Computed values

According to SevenNet-0 (machine-learned potential), the (010) face of Au-Ag-Sn compound Au4AgSn (C2/m, no. 12) (slab thickness = 13.2 Å) has a surface energy γ of 0.70 J/m2. At the HSE06 level, a (110)-oriented film of Pt-Cu compound Pt3Cu (~10 Å slab cut parallel to {100} of the cubic parent structure, with Ti occupying the outermost Pt sites) shows a net spin moment of 0.43 μ_B/atom.